Calculated properties

DFT (PBEsol) run on sodium lithium vanadium oxide (NaLi₂V₃O₆) (Cm) finished: formation energy from the elements = -2.35 eV per atom
r2SCAN+rVV10 run on Fe₃Sn₂Pb intermetallic (P6̄m2) finished: formation energy from the elements = 0.14 eV per atom
hybrid DFT (HSE06) run on TaPdZn₂ intermetallic (P4/mmm) finished: formation energy from the elements = -0.30 eV per atom
DFT (LDA) run on CdRhNiPb intermetallic (F4̄3m) finished: formation energy from the elements = 0.06 eV per atom
DFT (PBEsol) run on K2H6GeO6 (R-3) finished: formation energy from the elements = -1.43 eV per atom
DFT (r2SCAN) run on thallium iridium oxide (Tl₄IrO₄) (C2/m) finished: formation energy from the elements = -0.70 eV per atom
AM05 run on Ag₂Ni₂CaSrSi₄ (C222) finished: formation energy from the elements = -0.40 eV per atom
rev-vdW-DF2 run on BaCa3ZnTe5 (Cm) (remark: doubtful: it includes the strain energy of another functional's geometry) finished: formation energy from the elements = -1.33 eV per atom
mBEEF run on BaPt₂Li₄ intermetallic (I4/mmm) finished: formation energy from the elements = -0.41 eV per atom
SevenNet-l3i5 (machine-learned potential) run on barium scandium oxide (Ba₂Sc₂O₅) (P4/mmm) finished: formation energy from the elements = -3.11 eV per atom
hybrid DFT (HSE06) run on Zn4SSe2Te (R3m) finished: formation energy from the elements = -0.47 eV per atom
PET-MAD-S 1.6 (machine-learned potential) run on La2RhCuC (P4/mmm) finished: formation energy from the elements = -0.36 eV per atom
vdW-DF2 run on ScKTe2 (P-3m1) finished: formation energy from the elements = -1.36 eV per atom
DFT (LDA) run on scandium aluminum antimonide (ScAl₄Sb₅) (I4̄) finished: formation energy from the elements = -0.21 eV per atom
optB88-vdW run on Sc2Y (I4/mmm) finished: formation energy from the elements = 0.06 eV per atom
DFT (PBEsol) run on lithium silver indium selenide (LiAgIn₂Se₄) (I4̄) finished: formation energy from the elements = -0.61 eV per atom
MS-B86bl run on lanthanum gallium antimonide (LaGa₂Sb) (P4/mmm) (remark: doubtful: it includes the strain energy of another functional's geometry) finished: formation energy from the elements = -0.63 eV per atom
optB88-vdW run on lithium silver niobium selenide (LiAg₂NbSe₄) (P4̄2m) finished: formation energy from the elements = -0.60 eV per atom
rVV10 run on Sr2MgAg (P4mm) finished: formation energy from the elements = -0.13 eV per atom
DFT (r2SCAN) run on NbFr₂SeCl₅ (I4mm) finished: formation energy from the elements = -1.81 eV per atom
mBEEF run on PtCo₃GeSi₃ (R3) (remark: doubtful: it includes the strain energy of another functional's geometry) finished: formation energy from the elements = -0.39 eV per atom
BEEF-vdW run on ZrHf₂Te₃S₂Se (Cm) finished: formation energy from the elements = -1.17 eV per atom
PET-OMAD-S (machine-learned potential) run on titanium tantalum aluminum carbide (TiTaAlC) (P6₃mc) finished: formation energy from the elements = -0.71 eV per atom
SevenNet-l3i5 (machine-learned potential) run on Cu₃Ni₂ intermetallic (C2/m) finished: formation energy from the elements = 0.05 eV per atom